| Formula | Space group | System | Theory | Remark | Result | measured |
|---|---|---|---|---|---|---|
| Sn6TeSe3 | Amm2, #38 | - | MGGAC | - | calculated band gap 0.00 eV | - |
| Zn2LuSrSi2 | P-3m1, #164 | fixed SrLaZn2Si2 cell | LDA | - | density of states within about 0.2 eV of the Fermi level 0.485 states/eV per atom | - |
| ScCaSe2 | P4/mmm, #123 | - | r2SCAN | - | density of states within about 0.2 eV of the Fermi level 0.419 states/eV per atom; mean Fermi velocity 5.544 10⁵ m/s; shear modulus (Hill average) 45.11 GPa; Young's modulus (Hill average) 110.5 GPa; elastic constant C11 121.8 GPa; elastic constant C12 61.07 GPa | - |
| Be3CdSTe3 | R3m, #160 | - | PET-MAD-S 1.6 (machine-learned potential) | - | elastic constant C44 27.25 GPa; Poisson's ratio (Hill average) 0.272; longitudinal speed of sound in a polycrystal 4.426 km/s; transverse speed of sound in a polycrystal 2.478 km/s; elastic Debye temperature 287.8 K | - |
| PbRhNb | F-43m, #216 | - | PBEsol | - | hole mass (harmonic mean over directions) 0.426 m_e; shear modulus (Hill average) 55.22 GPa; Young's modulus (Hill average) 148.6 GPa; elastic constant C11 236.7 GPa; elastic constant C12 122.8 GPa | - |
| La4O | Pm-3m, #221 | -0.8% biaxial strain parallel to (110) | TM | - | volume 27.2 Å³/atom | - |
| SnSiC | P-3m1, #164 | -1.5% axial strain in the [1-100] direction | r2SCAN | without LO-TO splitting | highest zone-center phonon 802 cm-1 | - |
| VW | Fd-3m | - | PBEsol | - | lowest optical phonon at the zone centre (negative if imaginary) 192.4 cm⁻¹ | - |
| WZn2CaO6 | R3, #146 | - | r2SCAN | - | lowest optical phonon at the zone centre (negative if imaginary) 79.54 cm⁻¹; mean electronic relative permittivity 4.494; long-wavelength refractive index (mean over directions) 2.120; birefringence (extraordinary less ordinary index) -0.046 | - |
| SiGe9 | I-4m2 | +0.8% uniaxial strain along [110] | r2SCAN | - | energy relative to the unstrained cell 0.487 meV/atom; uniaxial stress, positive in tension 0.869 GPa | - |
| PtFe4Cr | F-43m, #216 | - | rVV10 | doubtful | density of states within about 0.2 eV of the Fermi level 0.767 states/eV per atom; spin polarisation near the Fermi level -8.02 %; largest spin moment on one atom 2.582 μB | - |
| TiSTe | P63mc | - | rev-vdW-DF2 | - | volume 23.5 Å³/atom | - |
| CsPSSe2 | Immm | - | r²SCAN+SOC | - | calculated smallest direct gap 1.634 eV | - |
| Al2Ga3AsSb4 | R3m, #160 | - | HSE06 | - | volume 27.9 Å³/atom | - |
| Zr2NbTaN4 | Pmm2 | - | PET-OMat-S (machine-learned potential) | - | formation energy -1.40 eV/atom | - |
| Ba2SeTe | R-3m, #166 | - | r²SCAN0 | - | calculated band gap 3.35 eV | - |
| AlGa2In | P4/mmm, #123 | - | r2SCAN | - | density 5.999 g/cm³; mean distance to the nearest neighbour 3.006 Å; lattice constant a 4.251 Å; lattice constant c 4.309 Å; mean distance from the Al site to its 14 nearest neighbours 3.195 Å | - |
| Pt4Se3S | I-42m, #121 | - | r2SCAN | doubtful | hole mass (harmonic mean over directions) 0.621 m_e | - |
| TaTi3Se6Te2 | P2/m, #10 | fixed Hf3TaSe6Te2 cell | r²SCAN+rVV10 | without LO-TO splitting | highest zone-center phonon 280 cm-1 | - |
| Ga2AlCd3Sb3Te3 | Cm, #8 | - | PET-MAD-S 1.6 (machine-learned potential) | - | transverse speed of sound in a polycrystal 1.945 km/s; elastic Debye temperature 203.4 K | - |
| MoW2Si6 | C222, #21 | - | LDA | - | calculated band gap 0.00 eV | - |
| β-AlNi | - | -1% axial strain in the [110] direction | optB88-vdW | - | calculated band gap 0.00 eV | unstrained AlNi (CsCl structure, Pm-3m): band gap = 0 eV (metallic, no gap) |
| Na8SF6 | R-3, #148 | - | PET-MAD-S 1.6 (machine-learned potential) | - | formation energy -2.51 eV/atom | - |
| orthorhombic Bi2SiO5 | Cmc21, #36 | -3% strain along [100], no Poisson relaxation | PBEsol | - | static dielectric constant 31.5 | unstrained Bi2SiO5 (orthorhombic, Cmc21): static permittivity = 30 |